DFT results

| Crystal | Case | Theory | Remark | Stable charge state at the VBM of 4H-SiC [e] | Equilibrium defect charge with EF aligned to the bottom of the conduction band of 4H-SiC [e] |
|---|---|---|---|---|---|
| missing O atom near the interface of SiO2 with 4H-SiC(1-100) | 0.4 Å into the amorphous SiO2 from interface 1, at a site bonded to 2 Si | DFT (r2SCAN) | one site in one model; shallow levels aren't counted; its rebonding leaves an atom further out short of a bond; involves a charge that breaks a bond of the interface's own | 0.00 | -1 |